Computed values

With HSE06+BSE, we obtain for trigonal Lu₂O₂S [P3̄m1] a RI at 589 nm (incl. excitons) of 2.317. With HSE06+BSE, we obtain for monoclinic HfO₈Sn₂Zr [C2] a RI at 589 nm (incl. excitons) of 2.219. With HSE06+BSE, we obtain for orthorhombic AlAsO₄ [Cmmm] a RI at 589 nm (incl. excitons) of 1.954. Measurements on AlAsO4 (trigonal, P3121) find a refractive index of 1.596 (at 589.6 nm). With HSE06+BSE, we obtain for high-pressure clinoenstatite (MgO₃Si) (pressurized to 8 GPa) a RI at 589 nm (incl. excitons) of 1.722. When MgO3Si (clinoenstatite) at ambient pressure is measured, the refractive index is 1.654 (at 589 nm, single listed index). With G0W0+BSE, we obtain for tetragonal Ba₂BrInO₃ [P4/nmm] (under biaxial strain of +2% in the (001) plane) a RI at 589 nm (incl. excitons) of 2.089. Calculations on trigonal Mg₂O₄Si [P3̄m1] ([11̄00] axis strained uniaxially by -1.2%) with HSE06+BSE yield a RI at 589 nm (incl. excitons) of 1.752. When unstrained Mg2O4Si (forsterite, Pnma) is measured, the refractive index is 1.7. Calculations on rhombohedral Cl₂Mg₂S [R3̄m] with HSE06+BSE yield a RI at 589 nm (incl. excitons) of 2.086. Calculations on cubic CaGaH₅ [F4̄3m] with HSE06+BSE yield a RI at 589 nm (incl. excitons) of 2.645. With HSE06+BSE, we obtain for orthorhombic MgS₄Zn₃ [Amm2] a RI at 589 nm (incl. excitons) of 2.409. With G0W0+BSE, we obtain for tetragonal MgSe [P4₂/mnm] a RI at 589 nm (incl. excitons) of 2.188. Experiment gives MgSe (phase not stated) a refractive index of 2.42 (at 589 nm). Calculations on rhombohedral P [R3̄m] (pressurized to 2 GPa) with HSE06+BSE yield a RI at 589 nm (incl. excitons) of 2.929. As measured, P (white (yellow), I-43m) at ambient pressure has a refractive index of 2.144. With HSE06+BSE, we obtain for monoclinic AlIn₂O₆Sc [C2/m] a RI at 589 nm (incl. excitons) of 2.181. Calculations on trigonal As₂MgO₆ [P3̄1m] ([112̄0] axis strained by -2.4%, remaining dimensions unchanged) with HSE06+BSE yield a RI at 589 nm (incl. excitons) of 1.897. With HSE06+BSE, we obtain for rhombohedral BiCa₂O₆Ta [R3̄] a RI at 589 nm (incl. excitons) of 2.463. With HSE06+BSE, we obtain for tetragonal AlBN₂ [P4̄m2] (pressurized to 5 GPa) a RI at 589 nm (incl. excitons) of 2.247. With HSE06+BSE, we obtain for cubic BN a RI at 589 nm (incl. excitons) of 2.139. When it is measured, the refractive index is 2.1 (zincblende). With G0W0+BSE, we obtain for LiAuS [Cmcm] a RI at 589 nm (incl. excitons) of 2.959. With HSE06+BSE, we obtain for tetragonal BaBr₂CaF₂ [P4mm] (using the BaSrF₂Br₂ cell parameters) a RI at 589 nm (incl. excitons) of 1.952. With HSE06+BSE, we obtain for Mg3CaO4 [Cmmm] a RI at 589 nm (incl. excitons) of 1.828. With HSE06+BSE, we obtain for zincblende GaN a RI at 589 nm (incl. excitons) of 2.436. As measured, GaN (F-43m) has a refractive index of 2.312 (cubic, extrapolated to infinite wavelength). Calculations on hexagonal BaO [P6₃/mmc] with HSE06+BSE yield a RI at 589 nm (incl. excitons) of 2.053. As measured, BaO (Fm-3m) has a refractive index of 1.98 (at 589.3 nm, 293 K). Calculations on monoclinic CaCl₃PZn₂ [Pm] with G0W0+BSE yield a RI at 589 nm (incl. excitons) of 2.129. Calculations on triclinic Mg₆OS₃Se₂ [P1] with HSE06+BSE yield a RI at 589 nm (incl. excitons) of 2.289. Calculations on orthorhombic BrCl₅Sr₃ [Amm2] (using the Ba₃BrCl₅ cell parameters) with HSE06+BSE yield a RI at 589 nm (incl. excitons) of 1.897. Calculations on TeSeO6 [R-3] with G0W0+BSE yield a RI at 589 nm (incl. excitons) of 2.327. With G0W0+BSE, we obtain for tetragonal FISr [P4/nmm] a RI at 589 nm (incl. excitons) of 1.873. Calculations on Li3Sb [Fm-3m] (+2% biaxial strain in the (001) plane) with G0W0+BSE yield a RI at 589 nm (incl. excitons) of 3.767. With HSE06+BSE, we obtain for cubic BaF₂ a RI at 589 nm (incl. excitons) of 1.601. In the lab, BaF2 (Fm-3m) shows a refractive index of 1.45. With HSE06+BSE, we obtain for LuFCl2 [C2/c] (at 16 GPa) a RI at 589 nm (incl. excitons) of 2.075. Calculations on cubic O₆Ra₂SnZr [Fm3̄m] (under biaxial strain of +1% in the (001) plane) with HSE06+BSE yield a RI at 589 nm (incl. excitons) of 2.201. Calculations on GaAlN2 [P3m1] (-1.2% biaxial strain in the (10-10) plane) with HSE06+BSE yield a RI at 589 nm (incl. excitons) of 2.294. Calculations on rhombohedral BaGeO₃ [R3̄] with HSE06+BSE yield a RI at 589 nm (incl. excitons) of 2.077. In experiments on BaGeO3 (hexagonal), the refractive index is 1.726 (at 589 nm, greatest principal value).